NaTl₃(SeO₃)₂ (space group P3̄m1) by r²SCAN -> density of states effective mass for electrons 2.6 m0, effective density of states for electrons at room temperature 1e+20 cm⁻³, energy separation to the next conduction band 0.12 eV, hole effective mass m_h* 1.9 m0, density-of-states mass m_d* for holes 5.7 m0, N_v at room temperature 3.4e+20 cm⁻³
Mg₂TaIr₃ (space group Cmmm) by r²SCAN -> average interband ε₂ between 800 and 2500 nm 36
Ti₃CoZn₂ (space group P4/mmm) by r²SCAN -> number of 3d electrons per titanium atom in filled states 3.1, Ti 3d-band center vs. E_F (occupied states) -1.60 eV, number of 3d electrons per cobalt atom in filled states 7.8, Co 3d-band center vs. E_F (occupied states) -2.41 eV, number of 3d electrons per zinc atom in filled states 9.9, Zn 3d-band center vs. E_F (occupied states) -7.27 eV
YSn2Se4 (space group Cmcm) by r2SCAN+rVV10 -> yttrium electric field gradient (V_zz) 7.79 ×10²¹ V/m², asymmetry parameter of the electric field gradient at Y 0.70, tin electric field gradient (V_zz) -4.48 ×10²¹ V/m², asymmetry parameter of the electric field gradient at Sn 0.12
Ra2TaMoO6 (space group Fm-3m) by r2SCAN+U -> E(VB) − E(VB−1) in the spin channel of the valence-band maximum 0.40 eV
GaHf₅S₈ (space group C2/m) by r²SCAN (remark: metallic, and in good metals electrons carry most of the heat) -> B/G 1.73, longitudinal wave velocity 3.85 km/s, transverse sound velocity 2.20 km/s, Debye velocity 2.44 km/s, Debye temperature θ_D 263 K, κ_L,min 0.60 W m⁻¹ K⁻¹
Sc₈Co₂Al (space group C2/m) by r²SCAN -> partial DOS of Sc 3d states at E_F per eV and Sc atom 0.84, partial DOS of Co 3d states at E_F per eV and Co atom 0.39, partial DOS of Al 3p states at E_F per eV and Al atom 0.27
CaCuIrO5 (space group P-1) by r2SCAN+U -> V/N 12 Å³/atom